{"formula": "HZO (HfZrO₄)", "sg": "Pc, no. 7", "case": "iron substitutional on hafnium (FeHf), total spin moment of 6 μB in the 0 charge state and 5 μB in the -1 charge state", "xc": "DD-r²SCAN", "remark": "the same atoms are lower as another defect; the spin is unsure", "charge-state transition level (−/0) referenced to the VBM [eV]": 1.29, "charge-state transition level (−/0) under the CBM [eV]": 5.04}